First-principles data

fully H-covered 4H-SiC(0001) with one adatom on each top Si site, reaction Si-H* + MoCl5 → Si-Cl* + MoHCl4, 0.98 nm² cell by r²SCAN+rVV10 (remark: on the hexagonally stacked one of this polytype's two terraces) => product-state length of the newly formed Si–Cl bond 2.07 angstrom